First-principles data

Task: estimate the AM05+SOC result for PtTaRu2 [Fm-3m].
Answer: calculated E_gap 0.00 eV

Task: estimate the SevenNet-0 (machine-learned potential) result for Ti3Fe5 [Im-3m] (-2% biaxial strain in the (001) plane).
Answer: E_strain 6.952 meV/atom and average in-plane stress (σxx + σyy)/2 (tensile > 0) -4.260 GPa

Task: estimate the DFT-PBE result for MgTe [P63mc] (at 3 GPa).
Answer: me* 0.18 mₑ

Task: estimate the PET-OMat-S (machine-learned potential) result for Fe3Pt3PdNi5 [Pm].
Answer: bulk elastic modulus 150 GPa

Q: What does MACE-MPA-0 (machine-learned potential) give for ordered Cs0.5Rb0.5Os2O6 [I-4m2] ((001)-plane biaxial strain: -1%) (remark: doubtful)?
A: The E_strain is 1.716 meV/atom and the average in-plane stress (σxx + σyy)/2 (tensile > 0) is -1.851 GPa.

Q: What does PBE+D3(BJ) give for ReSTe [P-6m2]?
A: The density of states N(E) averaged over approximately EF ± 0.2 eV is 0.827 states/eV per atom, the spin polarization around the Fermi energy is 4.32 % and the maximum atom-resolved spin moment is 0.227 μ_B.

Task: estimate the DFT-PBE result for a free-standing 2D crystal of vanadium(IV) sulfide.
Answer: E_vac − E_CBM 5.88 eV

Q: What does SCAN give for a free-standing 2D crystal of stannous selenide?
A: The E_vac − E_CBM is 3.33 eV.

Q: What does non-SCC DFTB (tight binding) give for w-boron nitride ((0001)-plane biaxial strain: +1.2%)?
A: The lowest Γ-point phonon frequency excluding acoustic modes (imaginary reported as negative) is 458.8 1/cm.

Q: What does r2SCAN+D3(BJ) give for Na2CaH2Cl2 [P4/mmm]?
A: The me* is 0.63 mₑ.

Q: What does MACE-MPA-0 (machine-learned potential) give for Mn6ZnGaC2 [P4/mmm]?
A: The bulk elastic modulus is 157 GPa.

Q: What does rVV10 give for Sn2Ga2Te5 [P-3m1]?
A: The lowest Γ-point phonon frequency excluding acoustic modes (imaginary reported as negative) is -28.98 1/cm.

Q: What does DFT-PBEsol give for Tl3Cu5O4 [Cm]?
A: The mean radius of the first coordination shell around the thallium site is 2.499 angstrom.

Task: estimate the DFT-r2SCAN result for Hf3SnO8 [P-4m2] (at p = 6 GPa).
Answer: volume 10.8 Å³/atom

Q: What does DFT (LDA) give for ordered Cd0.5Mg0.5S0.5Se0.5 [P3m1] ((11-20)-plane biaxial strain: +1.5%)?
A: The mh* (harmonic average over directions) is 0.349 mₑ.

Q: What does DFT-r2SCAN give for ordered Ba0.5Sr0.5PbO3 [P4/mmm]?
A: The formation energy is -1.89 eV atom⁻¹.

Q: What does DFT-r2SCAN give for IrRhPt6 [P-6m2] ((0001)-plane biaxial strain: -2.4%)?
A: The volume is 14.7 Å³/atom.

Q: What does DFT-PBE give for RuOs [Cmmm] (same cell size and shape as RuFe)?
A: The magnetic moment per atom is 0.00 μB/atom.

Q: What does AM05 give for potassium metaniobate [Pm-3m] (remark: doubtful: it includes the strain energy of another functional's geometry)?
A: The ΔE relative to R3m is 8.74 meV/atom.

Q: What does DFT-PBE give for Fe13Co3 [P4/mmm] ((001)-plane biaxial strain: +1.5%)?
A: The calculated E_gap is 0.00 eV.

Q: What does PW91 give for ordered Ga0.5Al0.5Sb [F-43m] (remark: doubtful: it includes the strain energy of another functional's geometry)?
A: The formation energy is -0.19 eV atom⁻¹.

Q: What does DFT-PBEsol give for tetramanganese nitride [Pm-3m] (remark: doubtful)?
A: The crystallographic density Dx is 7.666 g/cm3, the mean nearest-neighbour distance is 2.003 angstrom, the unit cell dimension a is 3.700 angstrom and the mean radius of the first coordination shell around the manganese site is 2.361 angstrom.
In the lab, it shows a density of 6.76 g/cm³ (X-ray) and a = 3.857 Å (298 K).

Task: estimate the PET-OMat-S (machine-learned potential) result for In2BAsSb2 [P3m1].
Answer: formation energy 0.20 eV atom⁻¹

Task: estimate the DFT (LDA) result for HfTiSO [P3m1].
Answer: calculated E_gap 0.00 eV